compound  symmetry  case  functional  remark  result
third transition state in the aqueous oxidation of the Ge-Si bond of Ge(OSiH3)2(SiH3)-SiH3 (a cluster model of SiGe under its native oxide) by H2O2  -  3 further explicit waters, etchant at 1 mol/L, multistep oxidation; at this point: Ge-O forms, O-O breaks and 2 H transfers  ωB97M-V/SMD//B3LYP-D4  -  Ge-Si Wiberg bond order (bond to the leaving group) 0.18; intrinsic atomic orbital charge on the central Ge 0.50 e; intrinsic atomic orbital charge on the leaving Si 0.93 e; Ge-O Wiberg bond order (forming bond) 0.07
INT1 of the H3O⁺-assisted cleavage of the Si-N bond by HF in the Si₃N₄ cluster model Si(NH2)3-NHSiF3 in water  -  3 further explicit waters, etchant at 1 mol/L, its parts already together, associative path; at this point: adduct  B3LYP-D4/C-PCM  -  Si-F distance (new bond) 1.764 Å
reaction Ni(tmeda)Cl2* → NiCl2* + tmeda* on Ni/Si-terminated NiSi(111) precovered with 2.6 N(CH3)2 per nm²  -  1.54 nm² cell, tmeda: tetramethylethylenediamine  rev-vdW-DF2  this method missed its lab check on clean surfaces' barriers; an adsorbed state may be short-lived; the path may rise further; only an estimate, as no saddle converged  activation barrier from the adsorbed reactant 0.12 eV
free-standing defect-free H-phase WSe2 monolayer with one Cr adatom, at 6% biaxial tensile strain  -  -  r2SCAN+rVV10  not checked against measurements; the top is a crossing of two electronic states  barrier to pass through the sheet from its deepest site 1.33 eV
zinc-blende ZnS  F-43m  Cr(Zn), net spin 4 μB at charge 0 and 5 μB at charge -1  DD-r2SCAN  such values missed their lab check  emission width at 0 K (electron capture at charge 0) 0.20 eV
gas-phase reaction MoH2Cp2 + C6H5OH → MoH2(OC6H5)Cp + CpH  -  second reactant: a molecular model of a phenolic hydroxyl; surface modeled: an oxidised carbon mask, or a resist  transition-state theory with Eckart tunneling on PBE0-D3(BJ)//ωB97X-D3(BJ)  not checked against measurements; part of the path wasn't followed, so the barrier may be higher  log10 of the rate constant in cm³ molecule⁻¹ s⁻¹ (100 °C, high-pressure limit) -37.1; log10 of the rate constant in cm³ molecule⁻¹ s⁻¹ (200 °C, high-pressure limit) -32.6; log10 of the rate constant in cm³ molecule⁻¹ s⁻¹ (300 °C, high-pressure limit) -29.6; log10 of the rate constant in cm³ molecule⁻¹ s⁻¹ (400 °C, high-pressure limit) -27.5
ZrSiO4  I41/amd  vacancy of O next to interstitial H, charge -2, C1 symmetry, atom: the defect's H, with 2 Zr, 1 Si and 1 O as neighbours  DFT-r2SCAN  -  on-site force constant (stiffest axis, with all other atoms held) 10.1 eV/Å²; on-site force constant (middle axis, with all other atoms held) 3.89 eV/Å²; on-site force constant (softest axis, with all other atoms held) 2.88 eV/Å²; harmonic zero-point energy with H less that with D 64 meV
thermal ALD of RuAl on Al/Ru-terminated RuAl(110) from RuH2(PF3)4, then Al(CH3)3  -  doses: 10 Pa for 2 s then 100 Pa for 10 s, with 5 s purges  a mean-field microkinetic model on optB88-vdW//rev-vdW-DF2 (worse than guessing on published processes)  this model missed its lab check; growth from the precursor alone may be false; unlimited, CVD-like growth from an endless supply of gas, off the film's composition, with solid AlF3 favoured; the precursor alone deposits more if its residues can form a compound  net Al growth per cycle (200 °C) 0.00 atoms/nm²; net Ru growth per cycle (200 °C) 0.39 atoms/nm²
GaF3(01-12) with a single GaF3 unit added  -  reaction Ga* + 3 F* + 3 HCOOH(g) → Ga(HCOO)3(g) + 3 HF(g) at the added Ga atom (originally bonded to 6 F), 2.01 nm² cell  ωB97M-V//r2SCAN+rVV10  r2SCAN+rVV10 missed its lab check on which materials etch  overall reaction energy per atom removed 2.15 eV
clean (001)-oriented monoclinic HfO2 surface  -  Al atom (bonded to 3 C, and to O of the surface) of intact adsorbed AlMe3, coverage 0.95 per nm²  HSE06 ΔSCF on r2SCAN+rVV10 geometries  its lab check passed, but had no case like this; the surface is metastable, as it has a lower form; its calibration, in a metal, may not carry over; at best metastable, as a reacted form is lower  core-level Al 2p3/2 binding energy (from the vacuum level of the adsorbate-free surface, calibrated to one measured line) 78.18 eV
amorphous form of Ga2O3  -  Ga atom (bonded to 4 O; 3.04 Å from the defect) at interstitial H (charge -1; as H on metal; nearest metals Ga at 1.5 Å, Ga at 2.5 Å, Ga at 2.8 Å, Ga at 3.0 Å and Ga at 3.2 Å)  LAK on r2SCAN geometries  such values missed their lab check; a learned potential made the glass; usually not the lowest form at this charge; includes a lasting rearrangement of the glass  quadrupole coupling C_Q of ⁷¹Ga -7.2 MHz
hydroxylated (0001) surface of wurtzite ZnO with 5.6 bridging OH groups per nm²  -  surface Zn atom (bonded to 3 O, and to O of the adsorbate; 1.2 Å below the adsorbate-free surface's top heavy atom) beside the adsorbed product of the step O-H* + Ti(OiPr)4 → O-Ti(OiPr)3* + iPrOH, coverage 0.92 per nm²  r2SCAN ΔSCF on r2SCAN+rVV10 geometries  its lab check passed, but had no case like this; the slab has an unscreened polarization field; the slab's own field lowers the top's lines by roughly 0.2 eV against the substrate's; its calibration, in a metal, may not carry over; the product may have lower forms  core-level Zn 2p3/2 binding energy (from the vacuum level of the adsorbate-free surface, calibrated to one measured line) 1024.30 eV